When a free-standing (100) slab of cubic (Fm-3m) ZrO2 with 8 cation layers (clean slab with symmetry constraints) is calculated with r2SCAN+rVV10 (remark: not checked against measurements; keeps its phase only while its symmetry is held), the d_1,2 (cation layers numbered from the surface, mean of both surfaces) is 2.472 angstrom, the d_2,3 (cation layers numbered from the surface, mean of both surfaces) is 2.561 angstrom, the d_3,4 (cation layers numbered from the surface, mean of both surfaces) is 2.537 angstrom and the d_4,5 (cation layers numbered from the surface, mean of both surfaces) is 2.541 angstrom.

We ran r2SCAN+rVV10 on an unsupported (001) nanosheet comprising 6 cationic layers of t-HfO2 (P42/nmc) (orientation given for a 3.6 × 3.6 × 5.2 Å bulk cell, excess oxygen bound as peroxide, 1 O per 25 Å² cell on each surface) (remark: not checked against measurements; it may have no barrier to the lower form; only metastable) and found that its vertical distance from cation layer 1 to cation layer 2, counted from the face where the vacuum level is higher is 2.578 angstrom, its vertical distance from cation layer 2 to cation layer 3, counted from the face where the vacuum level is higher is 2.592 angstrom, its vertical distance from cation layer 3 to cation layer 4, counted from the face where the vacuum level is higher is 2.588 angstrom, its vertical distance from cation layer 4 to cation layer 5, counted from the face where the vacuum level is higher is 2.593 angstrom and its vertical distance from cation layer 5 to cation layer 6, counted from the face where the vacuum level is higher is 2.599 angstrom.

We ran r2SCAN+rVV10 on an unsupported 8-cation-layer (011) slab cleaved from ferroelectric o-Hf0.5Zr0.5O2 (Pca21) (polar axis c, Hf and Zr in alternate planes, at +1.5% biaxial strain, bare, faces named by its polarization as cut) (remark: not checked against measurements; the film left that phase as it relaxed, and what it became depends on the search) and found that its cation interlayer distance d_1,2, counted from the positive polar face is 1.079 angstrom, its cation interlayer distance d_2,3, counted from the positive polar face is 2.517 angstrom, its cation interlayer distance d_3,4, counted from the positive polar face is 1.218 angstrom, its cation interlayer distance d_4,5, counted from the positive polar face is 2.430 angstrom, its cation interlayer distance d_5,6, counted from the positive polar face is 1.218 angstrom and its cation interlayer distance d_6,7, counted from the positive polar face is 2.518 angstrom.